Within r2SCAN meta-GGA, B2CoN2RhY2 (space group P-4m2, no. 115) is found to have an E_f of -1.2 eV per atom.
Within r2SCAN meta-GGA, Al12Mg16W (space group R3m, no. 160) is found to have an E_f of 0.0 eV per atom.
CoFeNi2 (space group Cmmm, no. 65) was studied in r2SCAN meta-GGA, where its E_f equals -0.1 eV per atom.
Within r²SCAN+U, InNi2O4 (space group Fd-3m, no. 227) is found to have an E_f of -1.3 eV per atom.
Within r2SCAN meta-GGA, CaIrNP (space group P4/nmm, no. 129) is found to have an E_f of -1.2 eV per atom.
Within r2SCAN meta-GGA, Ba4NZn (space group I41/a, no. 88) is found to have an E_f of -0.3 eV per atom.
Within r²SCAN+rVV10, Br6FrTl5 (space group C2/m, no. 12) is found to have an E_f of -1.1 eV per atom.
Within r²SCAN+rVV10, AgBaFPo (space group P4/nmm, no. 129) is found to have an E_f of -2.1 eV per atom.
Within r2SCAN meta-GGA, Ag2Zn3Zr (space group P4/mmm, no. 123) is found to have an E_f of -0.1 eV per atom.
Within r²SCAN+rVV10, ScBr2Cl (space group C2/m) is found to have an E_f of -2.1 eV per atom.
Within r²SCAN+rVV10, Br2K5NaO2 (space group Amm2, no. 38) is found to have an E_f of -1.5 eV per atom.
Within r2SCAN meta-GGA, Al5LiS8 (space group F-43m, no. 216) is found to have an E_f of -1.3 eV per atom.
Within r²SCAN+rVV10, AsLiRa (space group P63/mmc, no. 194) is found to have an E_f of -1.1 eV per atom.
Within r2SCAN meta-GGA, K2Th(AsO4)2 (space group P21/c) is found to have an E_f of -2.3 eV per atom.
Ag2Zn3Al2 (space group C2/m) was studied in r2SCAN meta-GGA, where its E_f equals 0.0 eV per atom.
SrRu2Ge2 (space group I4/mmm) was studied in r2SCAN meta-GGA, where its E_f equals -0.5 eV per atom.
Ni4PtRh (space group P4/mmm, no. 123) was studied in r2SCAN meta-GGA, where its E_f equals 0.0 eV per atom.
Lu6Ni2Sn (space group Immm, no. 71) was studied in r2SCAN meta-GGA, where its E_f equals -0.4 eV per atom.
Within r²SCAN+rVV10, Sr8P2N3 (space group C2/m) is found to have an E_f of -0.9 eV per atom.
Within r2SCAN meta-GGA, Pd4Ge3Si (space group Pm) is found to have an E_f of -0.4 eV per atom.
Within r2SCAN meta-GGA, CdGe2Tb2 (space group P4/mbm, no. 127) is found to have an E_f of -0.8 eV per atom.
Ga3LaSc (space group Cmcm, no. 63) was studied in r2SCAN meta-GGA, where its E_f equals -0.7 eV per atom.
Experiment gives Cu4Cl2(OH)6 (atacamite, Pnma) a formation enthalpy of -396.2 kcal/mol. Within r²SCAN+U+rVV10, tribasic copper chloride (space group P21/m, no. 11) is found to have an E_f of -1.0 eV per atom.
lithium propanoate (space group P21/c, no. 14) was studied in r²SCAN+rVV10, where its E_f equals -0.8 eV per atom.
ErK3O7Si2 (space group P63/mcm, no. 193) was studied in r2SCAN meta-GGA, where its E_f equals -3.0 eV per atom.
As4Co7 (space group Amm2, no. 38) was studied in r2SCAN meta-GGA, where its E_f equals 0.0 eV per atom.
CuLa2Rh2 (space group C2/c, no. 15) was studied in r2SCAN meta-GGA, where its E_f equals -0.6 eV per atom.
La3Ir7Ga2 (space group R-3m) was studied in r2SCAN meta-GGA, where its E_f equals -0.8 eV per atom.
VRh2Zn (space group Fm-3m) was studied in r2SCAN meta-GGA, where its E_f equals -0.5 eV per atom.
FeRuTa6 (space group I4/mmm, no. 139) was studied in r2SCAN meta-GGA, where its E_f equals -0.2 eV per atom.
Cu3La3Zn8 (space group Immm, no. 71) was studied in r2SCAN meta-GGA, where its E_f equals -0.3 eV per atom.
Within r2SCAN meta-GGA, In4Pt3Sr2 (space group P-62m, no. 189) is found to have an E_f of -0.8 eV per atom.